PBE gives monoclinic TiHfCr2N4 (space group P2/m) (sheared by +2.4% between the [100] and [010] axes) a mean nearest-neighbour distance of 2.102 Å, a d_min(Hf–first shell) of 2.175 Å and a maximum distance from Hf to its first-shell neighbors of 2.198 Å.
PBEsol gives a 2D sheet of CuMnSSe (remark: not the ground state) a mean nearest-neighbour distance of 2.324 Å, a vertical distance between the top and bottom atoms of 2.705 Å, an a-axis length of 3.804 Å, a cell length b of 3.924 Å and an average distance from the Cu site to its 8 nearest neighbors of 2.547 Å.
PBE predicts that cubic VNi2Sb (space group Fm-3m) (in the Ni2MnSb lattice) has a mean nearest-neighbour distance of 2.626 Å and an average distance from the V site to its 8 nearest neighbors of 2.626 Å.
PBEsol predicts that orthorhombic PdAg2O2 (space group Immm) (sheared by +0.75% between the [010] and [001] axes) has a mean nearest-neighbour distance of 2.126 Å, a d_min(Ag–first shell) of 2.249 Å and a maximum distance from Ag to its first-shell neighbors of 2.251 Å.
r2SCAN gives a 2D sheet of Bi5SbSeTe8 (+2% equibiaxial in-plane strain) a mean nearest-neighbour distance of 3.083 Å, a vertical distance between the top and bottom atoms of 7.361 Å, a d_min(Bi–first shell) of 3.063 Å and a maximum distance from Bi to its first-shell neighbors of 3.263 Å.
PBEsol predicts that orthorhombic Nb2AsP (space group Imm2) ((001) in-plane biaxial strain of +1.6%, no out-of-plane cell relaxation) has a mean nearest-neighbour distance of 2.569 Å, a d_min(As–first shell) of 2.619 Å and a maximum distance from As to its first-shell neighbors of 2.627 Å.
PBEsol gives trigonal NaAsSeTe (space group P3m1) (in the NaSbSeTe lattice) a mean nearest-neighbour distance of 2.708 Å and an average distance from the As site to its 4 nearest neighbors of 2.814 Å.
PBEsol gives tetragonal lanthanum niobate ((001) in-plane biaxial strain of +3%, no out-of-plane cell relaxation) a mean nearest-neighbour distance of 1.982 Å, a d_min(La–first shell) of 2.508 Å and a maximum distance from La to its first-shell neighbors of 2.581 Å.
r2SCAN gives monoclinic NbGa2SbO8 (space group Cm) (in the Al2NbSbO8 lattice) a mean nearest-neighbour distance of 1.864 Å and an average distance from the Ga site to its 6 nearest neighbors of 1.956 Å.
PBEsol gives orthorhombic MoTiSi4 (space group Amm2) (uniaxial ε_[100] = +1.6%, ε⊥ = 0) a mean nearest-neighbour distance of 2.507 Å, a d_min(Si–first shell) of 2.431 Å and a maximum distance from Si to its first-shell neighbors of 2.788 Å.
PBEsol gives tetragonal InSc4Y2N7 (space group I4mm) (sheared by +2.25% between the [100] and [001] axes) a mean nearest-neighbour distance of 2.220 Å, a d_min(Sc–first shell) of 2.138 Å and a maximum distance from Sc to its first-shell neighbors of 2.447 Å.
PBE gives Co3NiSi8 (space group Pm-3m) (-4.5% biaxial strain in the (110) plane, other dimensions held) a mean nearest-neighbour distance of 2.235 Å, a d_min(Co–first shell) of 2.233 Å and a maximum distance from Co to its first-shell neighbors of 2.269 Å.